r2SCAN with HSE06 band edges gives the point defect Ni_{i} in zinc-blende BN (remark: a lower state may be missing; less sure for a partly filled d or f shell; the host's gap may be too narrow) a transition level ε(0/+) measured from the VBM of 2.02 eV and a transition level ε(0/+) measured down from the CBM of 3.77 eV. DFT (r2SCAN) predicts that the point defect Si_{i} in zinc-blende Si0.5Ge0.5 (F-43m, #216) (an ordered alloy, net spin 0 μB at charge +2 and 1 μB at charge +1) (remark: it has rearranged away from the named sites; one charge is never the lowest (negative U); this method missed its lab check) has a transition level ε(+/2+) measured from the VBM of 0.58 eV and a transition level ε(+/2+) measured down from the CBM of 0.19 eV. DD-r2SCAN predicts that Au on Si's site next to interstitial H in diamond cubic Si (Fd-3m) (net spin 2 μB at charge 0 and 1 μB at charge -1) (remark: the spin is unsure) has a transition level ε(−/0) measured from the VBM of 0.63 eV and a transition level ε(−/0) measured down from the CBM of 0.52 eV. hybrid DFT (HSE06) gives the point defect B_{Si} in beta-Si3N4 (P6_3/m, #176) (in its lowest form at each charge) (remark: not checked against measurements) a transition level ε(−/0) measured from the VBM of 0.80 eV, a pressure dependence of the (0/-1) level above EV, d(ET − EV)/dP of -4 meV/GPa and a d[EC − ε(0/-1)]/dP of 18 meV/GPa. HISS gives the point defect V_{O} in β-Ga2O3 (on the O site with 3 Ga neighbours at a mean 1.87 Å, net spin 1 μB at charge +1 and 0 μB at charge 0, in a metastable form at charge +1) (remark: one charge is never the lowest (negative U); this method missed its lab check) a transition level ε(0/+) measured from the VBM of 2.70 eV and a transition level ε(0/+) measured down from the CBM of 2.69 eV. hybrid DFT (HSE06) predicts that Sb on Se's site in free-standing monolayer InSe (remark: such values missed their lab check) has a transition level ε(−/0) measured from the VBM of 1.06 eV, a transition level ε(−/0) measured down from the CBM of 1.21 eV and a defect level ε(0/-1) with respect to the vacuum level of -5.38 eV. G0W0@r2SCAN + r2SCAN relaxation energies predicts that interstitial Mo in rutile TiO2 (P42/mnm) (remark: a lower state may be missing; the guest may have taken a host atom's site; less sure for a partly filled d or f shell; an unsure finite-size correction; the host's gap is unsure; not converged with the cell's size; not checked against measurements) has a transition level ε(5+/6+) measured from the VBM of 2.40 eV. HSE06 on r2SCAN geometries gives an extra indium atom in fluorosilicate glass (SiOF) with F content of 7% (mean over cells' lowest sites) (remark: not checked against measurements; the glass is a bond-switching model) a transition level ε(+/3+) measured from the VBM of 0.53 eV and a transition level ε(0/+) measured from the VBM of 6.12 eV.